DFT results

Y3Fe2B2N3 in I4/mmm / r²SCAN / net moment 0.26 μB per atom
Ca₂MnV₂O₈ in #12 / rMS-RPBEl / net moment 0.38 μB per atom
Pt₆CoAl₂ in #69 / GGA-PBEsol / net moment 0.20 μB per atom
RuRhCo (100) in #107, 9.2 Å thick / BEEF-vdW (remark: doubtful) / net moment 0.53 μB per atom
FeSeO₄ in #31 / r²SCAN+rVV10 (remark: not the ground state) / net moment 0.67 μB per atom
MgNd₂Ni₂ (100) in #127, 3.7 Å thick / GGA-PBEsol / net moment 1.44 μB per atom
Fe₆Co (11-20) in #148, 10.5 Å thick / LDA / net moment 2.33 μB per atom
RbNa₂NiO₂ (100) in #139, 4.6 Å thick / HISS / net moment 0.17 μB per atom